First-principles data

## B2 YRh (Pm-3m), (211) surface
r²SCAN results
work function: 3.20 eV

## Zr3P (011) surface (Cmcm)
r²SCAN results
work function: 3.92 eV

## MgHf3N (110) surface (Pm-3m)
r²SCAN results
work function: 3.58 eV

## rock-salt zirconium mononitride (100) surface (Fm-3m)
r²SCAN results
work function: 2.10 eV
expt.: ZrN (Fm-3m): work function = 3.9 eV

## ErTaIr6 (113) surface (P4/mmm)
r²SCAN results
work function: 4.48 eV

## Hf3P (011) surface (Cmcm)
r²SCAN results
work function: 4.12 eV

## Lu2Hf2Ti2Ga3N3 (010) surface (Cmc2_1)
r²SCAN results
work function: 3.81 eV

## Ta3Re2CoSi2B (10-10) surface (P-62m)
r²SCAN results
work function: 4.55 eV

## ZrNi3Be2 (Cmmm), (201) surface, no spin
LDA results
work function: 4.67 eV

## Ta3W2SiB2 (310) surface (I4cm)
r²SCAN results
work function: 4.33 eV

## TmNi2RuBe2 (131) surface (Cmmm), without spin polarization
r²SCAN results
work function: 4.21 eV

## Pd3P (010) surface (Pnma)
r²SCAN results
work function: 4.46 eV

## Co3Ni5 (P2/m), (001) surface
r²SCAN results
work function: 4.47 eV

## Sc6Al2O (311) surface (Fm-3m)
r²SCAN+rVV10 results
work function: 3.39 eV

## Hf2TiHg3B4 (P-3m1), (0001) surface
GGA-PBEsol results
work function: 4.36 eV

## Er2OsIr (113) surface (P4/mmm)
r²SCAN results
work function: 3.39 eV